Formula, System, Theory, Remark, "Lower estimate of log10 of the relative uptake rate, Cu(111) vs. HfO2, at T = 150 °C", "Lower estimate of log10 of the relative uptake rate, Cu(111) vs. HfO2, at T = 250 °C", "Orders of magnitude by which uptake on Cu(111) is faster than on HfO2 at 150 °C, upper limit", "Orders of magnitude by which uptake on Cu(111) is faster than on HfO2 at 250 °C, upper limit"
bare Cu(111) as against amorphous HfO2 with 6.7 × 10¹⁴ OH/cm², "initial uptake of HfI4 after the inhibitor butanethiol (100 Pa; a layer with a one-molecule gap in each cell wherever it stays), 10 Pa precursor partial pressure", transition-state theory on r2SCAN+rVV10 (no better than guessing on published processes), "this method missed its lab check on sticking probabilities; first steps on ideal surfaces, not a film's selectivity; one patch of a glass that a learned potential made; the limits are for a further step that takes 1 s or no time; this approach missed its lab check on selectivity; uptake on Cu(111) is rough; uptake on HfO2 is rough", -15.6, -15.9, -11.7, -10.6